A neutral Hf vacancy in a sheet of HfZrN2Cl2 (24-atom cell) was studied in GGA-PBEsol (remark: doubtful), where its ionization potential equals 6.57 eV.

An ultrathin sheet of W$_4$MoS$_{10}$ (space group Cm) (layer number N = 1) was studied in vdW-DF2, where its ionization potential equals 6.12 eV.